Simulation summary

- Hg2ZnSeTe2 [Imm2, orthorhombic], pressure: 6 GPa: Stillinger-Weber (force field) lowest zone-center optical phonon frequency (negative if imaginary) 45.81 cm^-1